DFT results

HSE06-D3(BJ)//r²SCAN+rVV10 with a ωB97M-V cluster correction run on α-cristobalite SiO2(101) slab terminated with Cl at an areal density of 4.9 nm⁻², etch step (*O)3SiCl + HF(g) + HF(g) → (*O)3SiF + HCl(g) + HF(g) (HF replacing Cl, with a second HF as the proton's relay), 1.63 nm² supercell (remark: r2SCAN+rVV10 missed its lab check on barriers) finished: activation barrier relative to the adsorbed reactants = 1.22 eV, ΔETS vs. isolated reactants = 0.74 eV, ΔE‡_rev (adsorbed products → TS) = 1.70 eV
PBEsol on r²SCAN+rVV10 geometries run on Al/Ta co-substituted rutile TiO2 (1 Al and 1 Ta per 8 f.u., each replacing one Ti), film orientation: (110), biaxial strain: -2%, space group: Cm, configuration: lowest in energy found, axes: ideal rutile cell with a ≤ b (remark: not checked against measurements; for one orientation of the dopants) finished: mean Ta Born charge Z* parallel to a = 6.82 e, bb component of the Born effective charge tensor averaged over Ta sites = 6.82 e, mean tantalum Born dynamical charge along c = 8.59 e, mean O Born charge Z* parallel to a = -2.80 e, bb component of the Born effective charge tensor averaged over O sites = -2.80 e, mean oxygen Born dynamical charge along c = -3.34 e
DFT (r2SCAN) run on zinc-blende GaP [F-43m], Mn on Ga's site, in its lowest form at each charge (remark: not checked against measurements) finished: lowest eigenvalue of the elastic dipole tensor in charge state 0 (positive for lattice expansion) = -2.9 eV, middle principal value of the elastic dipole tensor Pij at q = 0 (positive = expands the crystal) = 2.4 eV, largest principal value of the elastic dipole tensor in charge state 0 (positive for lattice expansion) = 2.4 eV
RPBE//rev-vdW-DF2 run on dissociation of adsorbed SiHOC(CH3)(CHC(CH3)(O)) into adsorbed SiOC(CH3)(CHC(CH3)(O)) and an adsorbed H atom on the (211) surface of Rh (remark: not checked against measurements; a bond is so stretched that an adsorbate may be little more than its pieces) finished: reaction energy for separately adsorbed reactants and products = -1.22 eV
DD-PBE0 + transition-state theory with r²SCAN prefactors run on amorphous indium zinc oxide (In:Zn = 5:1 in atomic ratio) with interstitial hydrogen, N = 174 atoms, sample 6 (remark: a learned potential made the glass; the activation energy is too high, to judge by measurements) finished: common logarithm of the defect's diffusion coefficient in cm² s⁻¹, charge state +1, 100 °C = -18.3, common logarithm of the defect's diffusion coefficient in cm² s⁻¹, charge state +1, 200 °C = -14.7, common logarithm of the defect's diffusion coefficient in cm² s⁻¹, charge state +1, 300 °C = -12.3, common logarithm of the defect's diffusion coefficient in cm² s⁻¹, charge state +1, 400 °C = -10.6
LAK on r²SCAN geometries run on amorphous multicomponent oxide with In, Ga and Zn cations in a mole ratio of 5:1:6, O atom (bonded to 2 In and 2 Zn; 2.82 Å from the defect) at interstitial H (charge -1; as H on metal; nearest metals Zn at 1.7 Å, In at 2.0 Å, In at 2.8 Å, In at 3.0 Å and Zn at 3.1 Å) (remark: such values missed their lab check; a learned potential made the glass; usually not the lowest form at this charge) finished: C_Q(¹⁷O) = 2.32 MHz
DFT (r2SCAN) run on amorphous multicomponent oxide with In, Ga and Zn cations in a mole ratio of 1:3:2, O atom (bonded to 3 Ga; 2.78 Å from the defect) at an O vacancy holding one H (charge +1; as H on metal; the missing O was bonded to 2 Ga and 1 Zn; nearest metals Ga at 2.0 Å, Ga at 2.0 Å, Zn at 2.9 Å, Ga at 3.2 Å and Ga at 3.3 Å) (remark: such values missed their lab check; a learned potential made the glass) finished: C_Q(¹⁷O) = 6.03 MHz, η (EFG) = 0.07
HSE06 on r²SCAN geometries run on cubic SrTiO3 [Pm-3m, No. 221], cubic perovskite structure, in tension along [111], other stresses relaxed (remark: the same calculation in r2SCAN missed its lab check; in r2SCAN the structure is unstable, or nearly so, even before it's strained; another distortion may set in much earlier; earlier instabilities weren't tested) finished: theoretical tensile strength (estimated at the strain of the r2SCAN stress peak) = 66.3 GPa
HSE06-D3(BJ)//r²SCAN+rVV10 run on Si(111) with one F bonded to every outermost Si atom, etch step (*Si)3SiF + FNO(g) → (*Si)2SiF2 + *Si(NO) (FNO breaking the Si-Si back bond), surface unit cell of 1.15 nm² (remark: r2SCAN+rVV10 missed its lab check on barriers; a lower path may exist; a structure isn't fully relaxed; other bonds change too; the path was followed in a higher electronic state) finished: barrier height for the reverse reaction = 2.55 eV
r²SCAN+rVV10 run on tetragonal (P42/nmc) phase of ZrO2 doped with Sr on 3.12% of cation sites, with 1.56% of the O sites vacant for charge compensation, polar-phase (001) in-plane lattice, ε∥ = -1%, this phase in its lowest-energy epitaxial orientation, single quasirandom Zr31SrO63 supercell (remark: this method missed its lab check) finished: mean strain-clamped static permittivity, electronic plus ionic = 47.0, static κ normal to the film at fixed strain, in-plane fourfold axis = 63.3, lowest principal static dielectric constant at constant strain = 21.0, middle eigenvalue of the static dielectric tensor at fixed strain = 51.0, highest principal component of the static clamped-strain permittivity = 69.1
HSE06 on r²SCAN geometries run on glassy In2O3, O atom (bonded to 4 In; 2.92 Å from the defect) at an O vacancy holding one H (charge +1; as H on metal; the missing O was bonded to 3 In; nearest metals In at 1.9 Å, In at 2.0 Å, In at 2.9 Å, In at 3.6 Å and In at 3.7 Å) (remark: such values missed their lab check; a learned potential made the glass) finished: C_Q(¹⁷O) = -3.13 MHz
RPBE run on Cu [Fm-3m], Mo on Cu's site next to a vacancy of Cu, in the lowest form on its migration path (remark: a rival form or path lies close; the same calculation in PBEsol missed its lab check) finished: P_min, lowest principal value of the elastic dipole tensor Pij (P > 0 for expansion) = 0.5 eV, middle principal value of the elastic dipole tensor Pij (positive = expands the crystal) = 0.5 eV, highest principal component of the elastic dipole tensor, P_max (positive for expansion of the host) = 1.0 eV
HSE06 (relaxed in HSE06) run on H interstitial in 4:1:1 (In:Ga:Zn) amorphous In-Ga-Zn oxide, averaged over samples, Fermi level at EC, chemical potential from ½H2 (remark: a learned potential made the glass; the activation energy is too high, to judge by measurements) finished: formation plus migration energy for long-range diffusion, from the lowest-energy site, charge state +1 = 0.00 eV
PBEsol ΔSCF on r²SCAN+rVV10 geometries run on clean Co(0001) surface, Cl atom (in Cl2Si; bonded to Si, and to Co of the surface) of reacted Si2Cl6 (split into Cl3Si2 (on Co) and 3 × Cl (on Co)), adsorption density 1.19 nm⁻² (remark: not checked against measurements; other products may be lower) finished: BE(Cl 2p3/2) + Φ(adsorbate-free surface) − BE(Cl 2p3/2, Cl bonded to Si in Si2Cl6 gas) = -2.39 eV
RPBE//r²SCAN+rVV10 run on MgCl2 (10-14) surface, reaction Mg* + 2 Cl* + en(g) → Mg vacancy + MgCl2(en)(g) (en = ethylenediamine) at a top Mg atom (originally bonded to 5 Cl), surface unit cell of 1.56 nm² (remark: not checked against measurements) finished: overall energy of reaction per atom etched = 0.22 eV
ωB97M-V/SMD//B3LYP-D4 run on reaction H2O + GeH2(OH)(SiH3) → H2 + GeH(OH)2(SiH3) in aqueous solution, 1 mol dm⁻³ in pure water, undissociated forms, no explicit solvent (remark: checked against only a few measurements) finished: Gibbs free energy of reaction at 25 °C = -17.8 kJ mol⁻¹, ΔE_rxn (electronic) = -5.4 kJ mol⁻¹
transition-state theory on RPBE run on a single Ir adatom on two layers of pseudomorphic Cu on Ir(111) (remark: not checked against measurements; the adatom is metastable, as it's lower once it enters or rearranges the surface; it's partly embedded in the top layer; the added element's arrangement is assumed; the prefactor is assumed, and may be tenfold off) finished: per-path rate constant for hopping in the lowest-barrier direction at 25 °C = 2.6e+10 s⁻¹, per-path rate constant for hopping in the lowest-barrier direction at 100 °C = 9.7e+10 s⁻¹, per-path rate constant for hopping in the lowest-barrier direction at 250 °C = 4.8e+11 s⁻¹
HSE06 + Boltzmann transport with a constant mean free path run on L12 MgAg3 [Pm-3m, No. 221], after r2SCAN structural relaxation (remark: not checked against measurements) finished: orbital MR (B ⊥ I, Bλ = 100 T nm, three-axis average) = 2.4 %, orbital MR (B ⊥ I, Bλ = 1000 T nm, three-axis average) = 40 %, orbital LMR at B × MFP = 100 T nm (mean of three axes) = 0.97 %, orbital LMR at B × MFP = 1000 T nm (mean of three axes) = 13 %
harmonic transition-state theory on optB88-vdW//rev-vdW-DF2 run on reaction RuO(dmbd)* → RuO* + dmbd* on Ru(10-11), dmbd: 2,3-dimethylbutadiene (remark: the same calculation in rev-vdW-DF2 missed its lab check on barriers; the barrier may be far too high, as the path may not begin at the reactant's lowest pose; an earlier saddle may be higher; only an estimate, as no saddle converged) finished: 200 °C forward rate constant, log10(k/s⁻¹) = -1.5, 300 °C forward rate constant, log10(k/s⁻¹) = 1.1, 400 °C forward rate constant, log10(k/s⁻¹) = 2.8, common logarithm of the rate constant of the back reaction in s⁻¹ per site, at 300 °C and unit coverages = 0.1
scalar-relativistic r²SCAN run on pair of neutral Sr and Sn atoms in vacuum, lowest electronic state found, interaction energy divided by the bare nuclear Coulomb repulsion (remark: not checked against measurements) finished: ratio of the interatomic potential to the unscreened nuclear Coulomb repulsion at 0.7 Å = 0.0246, ratio of the interatomic potential to the unscreened nuclear Coulomb repulsion at 0.8 Å = 0.0170, ratio of the interatomic potential to the unscreened nuclear Coulomb repulsion at 0.9 Å = 0.0118, ratio of the interatomic potential to the unscreened nuclear Coulomb repulsion at 1 Å = 0.00846, ratio of the interatomic potential to the unscreened nuclear Coulomb repulsion at 1.1 Å = 0.00621, ratio of the interatomic potential to the unscreened nuclear Coulomb repulsion at 1.2 Å = 0.00462
RPBE run on Ta_Rh at the Σ3 (112)[1-10] STGB in CsCl-type RhAl, solute coverage of one atom per 0.87 nm² (remark: not checked against measurements) finished: Rice-Wang change in work of separation per solute atom, solute at its most stable site on either fracture surface (negative if embrittling) = 0.23 eV
ωB97X-D3(BJ) run on the gas-phase reaction MoOF4 + HOSiH2OSiH2OH → MoO(OSiH2OSiH2OH)F3 + HF, second reactant: a molecular model of a pair of neighbouring silanols; surface modeled: silica finished: first reactant's reacting Mo–F bond length = 1.84 Å, MBO of the reacting Mo–F bond in reactant 1 = 0.90, Hirshfeld stockholder charge of the first reactant's molybdenum atom = 1.13 e, H-O distance (shorter reacting bond in the second reactant) = 0.96 Å, H-O Mayer bond order (shorter reacting bond in the second reactant) = 0.94, H-O distance (longer reacting bond in the second reactant) = 0.97 Å
r²SCAN + Landauer transport run on fcc Cu(111) / 6 atomic planes of Ta-terminated anti-CdI2-type Ta2N(0001) / fcc Cu(111) junction, stack listed bottom to top, 13:9:13 surface unit cells, maximum strain 0.8%, twist between close-packed rows of successive crystals 14° then 14°, leads aligned (remark: this method missed its lab check on sharp joins of pure metals; an idealized interface) finished: resistance-area product = 1.85 fΩ m², mean electron reflectivity = 67.4 %, Landauer–Büttiker conductance per unit area = 0.3633 ×10¹⁵ S/m²
B2GP-PLYP-D3(BJ)//ωB97X-D3(BJ) run on gas-phase dissociative ionization e⁻ + ZrEtCl → ZrCl + C2H5⁺ + 2 e⁻ (remark: not checked against measurements; a ground state's spin is unsure) finished: 0 K thermochemical threshold energy = 11.10 eV